## Co2AlSi (space group Fm-3m)
r2SCAN results
net magnetic moment μ: 0.31 Bohr magnetons per atom

## Cs6SnO (space group R3m), (11-20) surface
r2SCAN+rVV10 results
remark: perhaps lowered by a distortion
E_surf: 0.18 J/m2

## TiNiSi-type NbOsSi(110) surface
r2SCAN results
workfunction: 4.37 eV

## LuZr2Pt3Sn2Bi (space group Imm2)
r2SCAN results
average volume per atom: 22.4 Å^3/atom

## Li2MgSiTe2Se2 (space group Pc)
the study of doping limits (r2SCAN, against HSE06's band edges) results
VBM-referenced Fermi energy at the hole-doping limit: 0.78 eV
upper limit of the Fermi level under n-type doping, measured down from the CBM: 1.31 eV
lower of the n-type and p-type doping limits: 0.78 eV

## Rb2C9(0001) surface (space group P6/mmm, hexagonal)
r2SCAN results
E_surf: 0.08 J/m2

## SrCa3Lu8O16 (space group Pm)
r2SCAN results
shear modulus μ: 75 GPa
elastic modulus (E): 188 GPa

## La3Ni4 (space group R-3, rhombohedral)
r2SCAN results
net magnetic moment μ: 0.00 Bohr magnetons per atom